VASP (PBE) gives antimony in the (001) face of silicon at +0.5 percent strain with the indium chemical potential set to Δμ = −0.28 eV a γ_surf of 1.12 J/m², a clearing chemical potential of -0.531 eV, a distance in Δμ to the closest phase boundary of 0.25 eV and a segregation energy (E_segr) of -1.66 eV.